Calculated properties

[HSE12s] Au3In2Pd(001) surface (C2/m), 8.9 Å thin film (remark: doubtful: it includes the strain energy of another functional's geometry): surface energy γ = 0.76 J/m^2
[HISS] ScCr6Ge6 (P6/mmm): density of states N(E) averaged over approximately EF ± 0.4 eV = 0.354 states/eV per atom
[GGA-PBEsol] Ba2GaSe(001) surface (Cmcm), 6.8 Å thin film: workfunction = 2.15 eV
[HSE] La4OZn2 (I4/mmm): calculated band gap = 0.00 eV